Calculated properties

At the r²SCAN and r²SCAN+rVV10 level, AgZnGaTe3 in Cm shows an ω_LO,max of 232 cm^-1.
At the r²SCAN and r²SCAN+rVV10 level, Mg2CdSe3 in Cc shows an ω_LO,max of 327 cm^-1.
According to r2SCAN, Cu2HfTe3 in C2/m has an ω_LO,max of 209 cm^-1.
At the r²SCAN and r²SCAN+rVV10 level, As2Se3 in P-3m1 shows an ω_LO,max of 240 cm^-1.
At the r2SCAN level, Zn3BeSe4 in P-43m shows an ω_LO,max of 469 cm^-1.
At the r2SCAN level, LiTbP4O12 in C2/c shows an ω_LO,max of 1338 cm^-1.
At the r²SCAN and PBEsol+U level, La6MnSn2S14 in P3 shows an ω_LO,max of 402 cm^-1.
At the r2SCAN level, Sr3Ta2O8 in C2/c shows an ω_LO,max of 778 cm^-1.
At the r²SCAN and r²SCAN+rVV10 level, K2SnCl6 in P21/c shows an ω_LO,max of 334 cm^-1.
According to r²SCAN and HSE06, SrRhTeO6 in P-31c has an ω_LO,max of 695 cm^-1.
According to r2SCAN, Sr2CaWN4 in Pmn21 has an ω_LO,max of 891 cm^-1.
At the r2SCAN level, La2N2Te in C2/c shows an ω_LO,max of 494 cm^-1.
According to r²SCAN+U+rVV10 and HSE06, NiMn2O8 in P-3 has an ω_LO,max of 1068 cm^-1.
At the r²SCAN and r²SCAN+rVV10 level, AgInGeSe4 in I-4 shows an ω_LO,max of 291 cm^-1.
At the r²SCAN+U and HSE06 level, Mg2VO3 in Immm shows an ω_LO,max of 702 cm^-1.
According to r2SCAN, BiCuOS in P4/nmm has an ω_LO,max of 517 cm^-1.
At the r2SCAN level, BaZnCr2O8 in R-3 shows an ω_LO,max of 988 cm^-1.
According to r2SCAN, Hf3N4 in R-3m has an ω_LO,max of 785 cm^-1.
According to r2SCAN, ZnIr2S4 in Fd-3m has an ω_LO,max of 360 cm^-1.